At the DFT-PBEsol level, tungsten carbide (Cmcm, No. 63) shows a crystal density of 14.83 g/cm³, an average nearest-neighbor distance ⟨d_NN⟩ of 2.125 Å, an a-axis lattice constant of 3.026 Å, a unit-cell parameter b of 9.770 Å, a lattice constant c of 2.967 Å and a ⟨d⟩ from the C site to its 2 NNs of 2.125 Å. When WC (hexagonal, P-6m2) is measured, the density is 15.77 g/cm³ (theoretical).